First-principles data

r2SCAN+D3(BJ) predicts that As2TeSeCl2 [P-1] (remark: doubtful) has a total (electronic + ionic) dielectric constant of 47.6.

r²SCAN gives SrSbPO6 [P312] a total (electronic + ionic) dielectric constant of 9.4.

GGA-PBEsol gives BeZn3Se4 [P-43m] a total (electronic + ionic) dielectric constant of 9.7.

GGA-PBEsol gives Ba3As2P4N8O6 [P-1] (uniaxial strain ε = +2.4% along [001]) a total (electronic + ionic) dielectric constant of 12.9.

r2SCAN+D4 predicts that LaInF6 [Fm-3m] has a total (electronic + ionic) dielectric constant of 6.0.

GGA-PBEsol gives Cs2TiBr4Cl2 [I4/mmm] (lattice parameters set to Rb2TiBr4Cl2 values) a total (electronic + ionic) dielectric constant of 7.6.

r²SCAN predicts that K2NiF4-type Ca2SiO4 [I4/mmm] (uniaxial strain ε = +0.8% along [110]) has a total (electronic + ionic) dielectric constant of 15.3.

GGA-PBEsol predicts that Sr2SiGeO6 [P21] (lattice parameters set to Ba2SiGeO6 values) has a total (electronic + ionic) dielectric constant of 11.0.

GGA-PBEsol predicts that CdZn3SSe3 [Cm] (remark: doubtful) has a total (electronic + ionic) dielectric constant of 10.4.

GGA-PBEsol predicts that SrCa3Mg2Se6 [C2] has a total (electronic + ionic) dielectric constant of 25.3.

r²SCAN gives CsRbK2Zn2O4 [Amm2] a total (electronic + ionic) dielectric constant of 8.3.

r²SCAN predicts that Sn2SeS3 [R-3m] (+2.4% biaxial strain in the (0001) plane, other dimensions held) (remark: doubtful) has a total (electronic + ionic) dielectric constant of 13.8.

GGA-PBEsol gives SrCaMgAsBi [Cmc21] (remark: doubtful) a total (electronic + ionic) dielectric constant of 17.8.

GGA-PBEsol gives BaSrCaB2O6 [Cm] a total (electronic + ionic) dielectric constant of 13.1.

GGA-PBEsol gives Ga2AlB2P5 [R3m] (remark: doubtful) a total (electronic + ionic) dielectric constant of 11.4.

r²SCAN gives BeZn4SeTe4 [Imm2] (+0.75% biaxial strain in the (001) plane) a total (electronic + ionic) dielectric constant of 10.5.